Computed values

Au on the Si site (Au$_\text{Si}$) in nickel disilicide [Fm-3m, no. 225] was studied in r2SCAN, where its Bader charge of Au equals -0.68 e, its magnetic moment of Au equals 0 μB, its relaxation volume equals 2.1 Å³, its shortest Au-Ni distance equals 2.55 Å and its shortest Au-Si distance equals 2.64 Å.
Au diffusion by exchange with a vacancy in titanium tantalum nitride TiTaN$_{2}$ [I4$_{1}$/amd, no. 141] (atomically ordered alloy, impurity substituting for nitrogen and paired with a vacant nitrogen site) was studied in r2SCAN, where its Bader charge of Au (at the transition state) equals -1.15 e, its magnetic moment of Au (at the transition state) equals 0 μB, its relaxation volume (at the transition state) equals 21.4 Å³, its shortest Au-Ti distance (at the transition state) equals 2.39 Å, its shortest Au-N distance (at the transition state) equals 2.47 Å and its shortest Au-Ta distance (at the transition state) equals 2.47 Å.
Within r2SCAN, Au on Nb's site in Nb4N3 [I4/mmm] (the lowest of the inequivalent sites) is found to have a Bader charge of Au of -0.45 e, a magnetic moment of Au of 0 μB, a relaxation volume of 5.1 Å³, a shortest Au-N distance of 2.49 Å and a shortest Au-Nb distance of 2.66 Å.
Au diffusion by exchange with a vacancy in zirconium carbide [Fm-3m, no. 225] (substituting for Zr, as a complex with a vacant Zr site) was studied in r2SCAN, where its Bader charge of Au (in the lowest state) equals -0.29 e, its magnetic moment of Au (in the lowest state) equals 0 μB, its relaxation volume (in the lowest state) equals -5.3 Å³ and its shortest Au-C distance (in the lowest state) equals 2.33 Å.
Within r2SCAN, an Au interstitial (Au$_\text{i}$) in tantalum nitride Ta$_{4}$N$_{3}$ [I4/mmm, no. 139] (defect rock salt, vacancies ordered) is found to have a Bader charge of Au of -1.26 e, a magnetic moment of Au of 0 μB, a relaxation volume of 18.9 Å³, a shortest Au-Ta distance of 2.44 Å and a shortest Au-N distance of 3.07 Å.
Within r2SCAN, Au on Ti's site in Ti2AlN [P63/mmc] is found to have a Bader charge of Au of -1.85 e, a magnetic moment of Au of 0 μB, a relaxation volume of 5.8 Å³, a shortest Au-Al distance of 2.48 Å, a shortest Au-N distance of 2.73 Å and a shortest Au-Ti distance of 3.06 Å.
Within r2SCAN, Au diffusion by exchange with a vacancy in tantalum nitride [P-62m, no. 189] (substituting for Ta, as a complex with a vacant Ta site) is found to have a Bader charge of Au (in the lowest state) of 0.11 e, a magnetic moment of Au (in the lowest state) of 0 μB, a relaxation volume (in the lowest state) of -2.8 Å³ and a shortest Au-N distance (in the lowest state) of 2.27 Å.
Au on Si's site in Ti3SiC2 [P63/mmc] was studied in r2SCAN, where its Bader charge of Au equals -1.39 e, its magnetic moment of Au equals 0 μB, its relaxation volume equals 6.6 Å³, its shortest Au-Ti distance equals 2.76 Å and its shortest Au-Si distance equals 2.96 Å.
Au diffusion by exchange with a vacancy in niobium diboride [P6/mmm, no. 191] (substituting for Nb, as a complex with a vacant Nb site) was studied in r2SCAN, where its Bader charge of Au (in the lowest state) equals -0.35 e, its magnetic moment of Au (in the lowest state) equals 0 μB, its relaxation volume (in the lowest state) equals 2.3 Å³ and its shortest Au-B distance (in the lowest state) equals 2.09 Å.
(111) cleavage through a layer of substitutional Au on Ir sites in iridium [Fm-3m, no. 225] (3.91 Au atoms/nm² (1 per 4 primitive in-plane cells), charge-neutral supercell, cleavage plane between atomic layers 2.22 Å apart, Au in the crystal prior to cleavage) was studied in r2SCAN, where its Bader charge of Au equals -0.07 e, its shortest Au-Ir distance equals 2.718 Å and its expansion normal to the sheet equals 0.08 Å.